Simulation summary

r2SCAN predicts that Li₂MgGa [No. 225] has an atomic volume of 16.4 Å3/atom. SCAN0 gives Ba2CuNiO4 [C2/m] (-1% biaxial strain in the (001) plane) a net spin moment of 0.12 μ_B/atom. PBEsol gives SrIrGe₂ [No. 166] a ΔEf of -0.56 eV per atom. rVV10 gives ordered InSe₀.₇₅S₀.₂₅ [No. 160] (+2% equibiaxial strain in (0001)) an E_strained − E_unstrained of 5.065 meV/atom and a mean in-plane stress σ∥ (positive = tensile) of 1.327 GPa. r2SCAN gives Hf2PdN [P63/mmc] a phonon-limited in-plane resistivity ρab at 300 K of 48.24 micro-ohm cm, an e-ph resistivity at 300 K (I ∥ c) of 54.98 micro-ohm cm, a dimensionless electron–phonon coupling λel-ph of 0.635 and an average distance an electron travels between collisions at 300 K of 2.736 nm. PBEsol gives YTiB₄ [No. 51] (2/2 SL) a ΔEf of -0.76 eV per atom. SevenNet-l3i5+D3(BJ) (machine-learned potential) predicts that ScSbO₄ [No. 13] has a wavenumber of the lowest-lying optical phonon at the Brillouin zone centre (negative if imaginary) of 150.7 cm-1. HSE06 gives MoRu₃ [No. 59] a calculated energy band gap of 0.00 eV.